1. cod adsorbed on Ru(0001), cod: 1,5-cyclooctadiene: r2SCAN+rVV10//rev-vdW-DF2 (remark: the same calculation in rev-vdW-DF2 missed its lab check on binding energies) harmonic ΔG_ads at 200 °C, 10 Pa -1.54 eV, harmonic ΔG_ads at 300 °C, 10 Pa -1.23 eV, harmonic ΔG_ads at 400 °C, 10 Pa -0.93 eV
2. N2 on the Al-terminated (001) surface of θ-phase CuAl2: r2SCAN+rVV10//rev-vdW-DF2 (remark: the same calculation in rev-vdW-DF2 missed its lab check on binding energies; the surface itself rearranges) harmonic ΔG_ads at 200 °C, 10 Pa 0.82 eV, harmonic ΔG_ads at 300 °C, 10 Pa 1.07 eV, harmonic ΔG_ads at 400 °C, 10 Pa 1.32 eV
3. ScCp2Cl adsorbed on Al/Sc-terminated Al3Sc(111): r2SCAN+rVV10//rev-vdW-DF2 (remark: the same calculation in rev-vdW-DF2 missed its lab check on binding energies) harmonic ΔG_ads at 200 °C, 10 Pa -0.04 eV, harmonic ΔG_ads at 300 °C, 10 Pa 0.23 eV, harmonic ΔG_ads at 400 °C, 10 Pa 0.50 eV
4. surface-bound SiHCl3 on silicon-terminated TaSi2(10-12): rev-vdW-DF2 (remark: this method missed its lab check on binding energies; some starts fell apart, so it may be short-lived) harmonic ΔG_ads at 200 °C, 10 Pa 0.79 eV, harmonic ΔG_ads at 300 °C, 10 Pa 1.02 eV, harmonic ΔG_ads at 400 °C, 10 Pa 1.25 eV
5. MoCl3 surface species on tetragonal MoSi2(110) with Mo and Si in the outermost layer: rev-vdW-DF2 (remark: this method missed its lab check on binding energies) harmonic ΔG_ads at 200 °C, 10 Pa -3.37 eV, harmonic ΔG_ads at 300 °C, 10 Pa -3.08 eV, harmonic ΔG_ads at 400 °C, 10 Pa -2.80 eV
6. W(CH3)6 on the (110) surface of tungsten: optB88-vdW//rev-vdW-DF2 (remark: the same calculation in rev-vdW-DF2 missed its lab check on binding energies) harmonic ΔG_ads at 200 °C, 10 Pa 0.32 eV, harmonic ΔG_ads at 300 °C, 10 Pa 0.57 eV, harmonic ΔG_ads at 400 °C, 10 Pa 0.82 eV
7. SiCl3OC(CH3)(CHC(CH3)(O)) adsorbed at the PtSi(011) facet terminated by silicon atoms (cell edges ordered b < a < c): rev-vdW-DF2 (remark: this method missed its lab check on binding energies; a lower, chelated state may have been missed) harmonic ΔG_ads at 200 °C, 10 Pa -1.02 eV, harmonic ΔG_ads at 300 °C, 10 Pa -0.71 eV, harmonic ΔG_ads at 400 °C, 10 Pa -0.41 eV
8. cyclo[C(CHCH3)CHCHCHCH] adsorbed on δ-phase Ni2Si(100) with Ni termination (axes b < a < c): rev-vdW-DF2 (remark: this method missed its lab check on binding energies) harmonic ΔG_ads at 200 °C, 10 Pa -1.29 eV, harmonic ΔG_ads at 300 °C, 10 Pa -0.99 eV, harmonic ΔG_ads at 400 °C, 10 Pa -0.70 eV
9. AlH2(iPr-amd) adsorbed on Al/Co-terminated CoAl(110), iPr-amd: N,N'-diisopropylacetamidinate: r2SCAN+rVV10//rev-vdW-DF2 (remark: the same calculation in rev-vdW-DF2 missed its lab check on binding energies; the slab's lower magnetic state isn't used) harmonic ΔG_ads at 200 °C, 10 Pa -3.03 eV, harmonic ΔG_ads at 300 °C, 10 Pa -2.74 eV, harmonic ΔG_ads at 400 °C, 10 Pa -2.45 eV
10. NHNH on the (110) surface of molybdenum: r2SCAN+rVV10//rev-vdW-DF2 (remark: the same calculation in rev-vdW-DF2 missed its lab check on binding energies) harmonic ΔG_ads at 200 °C, 10 Pa -2.69 eV, harmonic ΔG_ads at 300 °C, 10 Pa -2.43 eV, harmonic ΔG_ads at 400 °C, 10 Pa -2.17 eV
11. Al(EtCp)(CH3)2 adsorbed on Al/Ir-terminated IrAl(110): rev-vdW-DF2 (remark: this method missed its lab check on binding energies) harmonic ΔG_ads at 200 °C, 10 Pa -1.45 eV, harmonic ΔG_ads at 300 °C, 10 Pa -1.10 eV, harmonic ΔG_ads at 400 °C, 10 Pa -0.74 eV
12. NO on the (111) surface of platinum: rev-vdW-DF2 (remark: this method missed its lab check on binding energies) harmonic ΔG_ads at 200 °C, 10 Pa -0.82 eV, harmonic ΔG_ads at 300 °C, 10 Pa -0.57 eV, harmonic ΔG_ads at 400 °C, 10 Pa -0.32 eV